r²SCAN+rVV10 run on Ba6AsSe2Br3 (space group C2/m) finished: avg. Bader charge (Ba) = 1.30 e, avg. Bader charge (As) = -1.95 e, avg. Bader charge (Se) = -1.53 e, avg. Bader charge (Br) = -0.93 e
r²SCAN run on Zr5Sb3O (space group P63/mcm) finished: avg. Bader charge (Zr) = 1.26 e, avg. Bader charge (Sb) = -1.61 e, avg. Bader charge (O) = -1.46 e
r²SCAN run on Cr4P3 (space group C2/m) finished: avg. Bader charge (Cr) = 0.92 e, avg. Bader charge (P) = -1.23 e
r²SCAN run on Ti5MoGa2 (space group P-4m2) finished: avg. Bader charge (Ti) = 0.79 e, avg. Bader charge (Mo) = -1.01 e, avg. Bader charge (Ga) = -1.46 e
r²SCAN run on FeCo4 (space group C2/m) finished: avg. Bader charge (Fe) = 0.20 e, avg. Bader charge (Co) = -0.05 e
r²SCAN run on KBa2Ta3O10 (space group P4/mmm) finished: avg. Bader charge (K) = 0.91 e, avg. Bader charge (Ba) = 1.59 e, avg. Bader charge (Ta) = 2.95 e, avg. Bader charge (O) = -1.29 e
r²SCAN run on Sc4BiAs2 (space group Cmcm) finished: avg. Bader charge (Sc) = 1.42 e, avg. Bader charge (Bi) = -1.75 e, avg. Bader charge (As) = -1.96 e
r²SCAN run on Sc2MgZn8 (space group Immm) finished: avg. Bader charge (Sc) = 1.47 e, avg. Bader charge (Mg) = 1.57 e, avg. Bader charge (Zn) = -0.56 e
r²SCAN+rVV10 run on AgGe2AsSe6 (space group C2/c) finished: avg. Bader charge (Ag) = 0.36 e, avg. Bader charge (Ge) = 0.98 e, avg. Bader charge (As) = 0.63 e, avg. Bader charge (Se) = -0.49 e
r²SCAN run on NdRh3C (space group Pm-3m) finished: avg. Bader charge (Nd) = 1.56 e, avg. Bader charge (Rh) = -0.25 e, avg. Bader charge (C) = -0.81 e
r²SCAN+rVV10 run on KNa2CuBr4 (space group Cmcm) finished: avg. Bader charge (K) = 0.85 e, avg. Bader charge (Na) = 0.87 e, avg. Bader charge (Cu) = 0.50 e, avg. Bader charge (Br) = -0.77 e
r²SCAN run on La2RhRuO8 (space group P-1) finished: avg. Bader charge (La) = 2.21 e, avg. Bader charge (Rh) = 1.72 e, avg. Bader charge (Ru) = 2.18 e, avg. Bader charge (O) = -1.04 e
r²SCAN+rVV10 run on BaSrZn2Bi4 (space group I4mm) finished: avg. Bader charge (Ba) = 1.24 e, avg. Bader charge (Sr) = 1.38 e, avg. Bader charge (Zn) = 0.20 e, avg. Bader charge (Bi) = -0.75 e
r²SCAN run on Ca2PN3 (space group Cmce) finished: avg. Bader charge (Ca) = 1.50 e, avg. Bader charge (P) = 3.51 e, avg. Bader charge (N) = -2.17 e
r²SCAN+rVV10 run on C5H4O3N2 (space group Cmc21) finished: avg. Bader charge (C) = 0.99 e, avg. Bader charge (H) = 0.35 e, avg. Bader charge (O) = -1.22 e, avg. Bader charge (N) = -1.34 e
r²SCAN run on MgPt8In2 (space group Immm) finished: avg. Bader charge (Mg) = 1.66 e, avg. Bader charge (Pt) = -0.46 e, avg. Bader charge (In) = 1.03 e
r²SCAN run on NaAu4Ga2 (space group P21/c) finished: avg. Bader charge (Na) = 0.83 e, avg. Bader charge (Au) = -0.52 e, avg. Bader charge (Ga) = 0.63 e
r²SCAN+rVV10 run on Ga2HfBr4Cl2 (space group C2/m) finished: avg. Bader charge (Ga) = 0.73 e, avg. Bader charge (Hf) = 2.37 e, avg. Bader charge (Br) = -0.61 e, avg. Bader charge (Cl) = -0.69 e
r²SCAN run on CaMg9Pt2 (space group I41/amd) finished: avg. Bader charge (Ca) = 1.37 e, avg. Bader charge (Mg) = 0.98 e, avg. Bader charge (Pt) = -4.85 e
r²SCAN+rVV10 run on C12H11NO4 (space group P-1) finished: avg. Bader charge (C) = 0.42 e, avg. Bader charge (H) = 0.08 e, avg. Bader charge (O) = -1.14 e, avg. Bader charge (N) = -1.33 e
r²SCAN+rVV10 run on CdSn3I6Br2 (space group C2/m) finished: avg. Bader charge (Cd) = 0.90 e, avg. Bader charge (Sn) = 1.06 e, avg. Bader charge (I) = -0.47 e, avg. Bader charge (Br) = -0.62 e
r²SCAN run on Cs3(HSeO4)(SeO4) (space group P21/m) finished: avg. Bader charge (Cs) = 0.91 e, avg. Bader charge (H) = 0.64 e, avg. Bader charge (Se) = 2.92 e, avg. Bader charge (O) = -1.15 e
r²SCAN run on Sr5PtIn2 (space group Pbam) finished: avg. Bader charge (Sr) = 1.24 e, avg. Bader charge (Pt) = -2.08 e, avg. Bader charge (In) = -2.07 e
r²SCAN+rVV10 run on C10H8Hg2N6S4 (space group C2/c) finished: avg. Bader charge (Hg) = 0.79 e, avg. Bader charge (C) = 0.46 e, avg. Bader charge (N) = -1.31 e, avg. Bader charge (H) = 0.07 e, avg. Bader charge (S) = 0.28 e